## Y8SiTe3Se3 (R-3m, #166), neutral antisite tellurium on the selenium sublattice, supercell of 30 atoms
rev-vdW-DF2 results
DOS near E_F (about ±0.4 eV): 0.473 states/eV per atom

## Cr5V3 (Im-3m, #229)
vdW-DF2 results
DOS near E_F (about ±0.4 eV): 0.775 states/eV per atom

## Bi2Sc2La2P (I4/mmm, #139), antimony at the bismuth position, 1 out of 10
GGA-PBEsol results
DOS near E_F (about ±0.4 eV): 0.884 states/eV per atom

## Sn2Ta (P3212, #153), germanium at the tin position, 1 out of 18
r²SCAN results
DOS near E_F (about ±0.4 eV): 0.390 states/eV per atom

## W15Pd (R-3m, #166), far configuration
AM05 results
DOS near E_F (about ±0.4 eV): 0.593 states/eV per atom

## Hf2Ge (I4/mcm, #140), indium at the germanium position, 1 out of 8
GGA-PBEsol results
DOS near E_F (about ±0.4 eV): 0.522 states/eV per atom

## Co3MnHf2 (P63/mmc, #194), molybdenum at the hafnium position, 1 out of 12
MS-B86bl results
remark: not the ground state; doubtful
DOS near E_F (about ±0.4 eV): 0.992 states/eV per atom
spin polarization P close to the Fermi level: -10.54 %
total spin moment per cell: 19.02 μB
largest local spin magnetic moment μ_spin: 2.219 μB

## D024 TiPt3 (P63/mmc)
r2SCAN+SOC results
DOS near E_F (about ±0.4 eV): 0.502 states/eV per atom

## Bi5Ba8Se (I-4, #82), neutral interstitial helium, supercell of 28 atoms
HSE results
DOS near E_F (about ±0.4 eV): 0.558 states/eV per atom

## SnSbTe3 (P21/m, #11)
LDA results
DOS near E_F (about ±0.4 eV): 0.433 states/eV per atom

## SrMg6Au4 (P-6m2), neutral Mg vacancy (11-fold site), 33-atom cell
r2SCAN+D3(BJ) results
DOS near E_F (about ±0.4 eV): 0.394 states/eV per atom

## SnPt5Sb (P4/mmm, #123)
GGA-PBEsol results
DOS near E_F (about ±0.4 eV): 0.387 states/eV per atom

## Sc2AsTe(11-20) (P63/mmc, #194), t_film = 7.8 Å
HSE results
DOS near E_F (about ±0.4 eV): 0.439 states/eV per atom

## Sn3GaLa4 (Pmm2, #25), silicon at the gallium position, 1 out of 4
GGA-PBEsol results
DOS near E_F (about ±0.4 eV): 0.840 states/eV per atom

## CuAgScY (P4mm, #99)
r2SCAN+SOC results
DOS near E_F (about ±0.4 eV): 0.722 states/eV per atom

## C15 V2Ta, zirconium at the vanadium position, 1 out of 16
HSE results
DOS near E_F (about ±0.4 eV): 0.773 states/eV per atom

## PtVZr2 (P4/mmm, #123), neutral platinum vacancy, supercell of 32 atoms
GGA-PBEsol results
DOS near E_F (about ±0.4 eV): 1.086 states/eV per atom
spin polarization P close to the Fermi level: 2.95 %
total spin moment per cell: 0.290 μB
largest local spin magnetic moment μ_spin: 1.113 μB

## Ni5Ge3 (P63/mcm, #193), neutral nickel vacancy (5-fold site), supercell of 32 atoms
HSE results
DOS near E_F (about ±0.4 eV): 0.274 states/eV per atom

## Mo2Ta2Si2BC5 (P3m1, #156), far configuration
WC results
DOS near E_F (about ±0.4 eV): 0.486 states/eV per atom

## Ga3Sc9O2 (P-3m1, #164), zinc at the gallium position (site 2 of 2), 1 out of 6
N12 results
DOS near E_F (about ±0.4 eV): 0.862 states/eV per atom

## In6Pd6Ca (C2/m, #12), neutral palladium vacancy (site 2 of 2), supercell of 26 atoms
r2SCAN+SOC results
DOS near E_F (about ±0.4 eV): 0.461 states/eV per atom

## RhHfGe (P31m, #157), neutral germanium vacancy (next to 3 Hf and 6 Rh), supercell of 27 atoms
GGA-PBEsol results
DOS near E_F (about ±0.4 eV): 0.580 states/eV per atom

## InVTiC (P63mc, #186), neutral carbon vacancy, supercell of 32 atoms
GGA-PBEsol results
DOS near E_F (about ±0.4 eV): 0.660 states/eV per atom
spin polarization P close to the Fermi level: 2.47 %
total spin moment per cell: 2.465 μB
largest local spin magnetic moment μ_spin: 0.530 μB

## Ti3ZrGe3Si5 (P2, #3), indium at the germanium position (next to 2 Ge, 3 Si, 3 Ti and 2 Zr), 1 out of 9
SOGGA results
DOS near E_F (about ±0.4 eV): 0.409 states/eV per atom

## Al3FeZr3Si2 (P-62m, #189)
HSE results
DOS near E_F (about ±0.4 eV): 0.420 states/eV per atom

## Zn4Pd5Zr (P4/mmm, #123)
r²SCAN results
DOS near E_F (about ±0.4 eV): 0.407 states/eV per atom

## Zr3InN (Cmcm), P substituting for N, 1 in 6
HSE results
DOS near E_F (about ±0.4 eV): 0.420 states/eV per atom

## In3Cu2Y3 (P31m, #157), neutral antisite indium on the copper sublattice, supercell of 24 atoms
r2SCAN+SOC results
DOS near E_F (about ±0.4 eV): 0.553 states/eV per atom

## Ga8Rh5IrLa4Mg2 (Fmm2, #42)
r²SCAN results
remark: doubtful: the cells may differ in a second way, such as a distortion that only some of them made, so their differences needn't come from the stated change
DOS near E_F (about ±0.4 eV): 0.664 states/eV per atom

## La4As3Se (P2/c, #13), neutral arsenic vacancy (site 2 of 3), supercell of 32 atoms
r²SCAN results
DOS near E_F (about ±0.4 eV): 0.374 states/eV per atom

## W3TaSe7Te (P3m1, #156)
rev-vdW-DF2 results
DOS near E_F (about ±0.4 eV): 0.263 states/eV per atom

## In2Al (Fddd), neutral Al interstitial, 36-atom cell
r2SCAN+D3(BJ)-ATM+SOC results
DOS near E_F (about ±0.4 eV): 0.408 states/eV per atom